compound, space group, case, theory, calculated bandgap energy [eV]
C30H18, "C2/c, monoclinic", at 8 GPa, non-SCC DFTB+LJ (tight binding), 1.49
YLaSiN2O2, "P3m1, trigonal", -, HSE06, 2.18
GaSn2Ti3Zr3, "P-62m, hexagonal", -, HSE06, 0.00
brownmillerite Al2Ca2O5, -, at 4 GPa, MGGAC, 4.73